First-principles data

* FeRuCu2O8 (I-4): PBEsol net magnetic moment 0.08 μB per atom
* U3O8 (Cmmm, no. 65), Cmmm symmetry prior to relaxation: r²SCAN net magnetic moment 0.18 μB per atom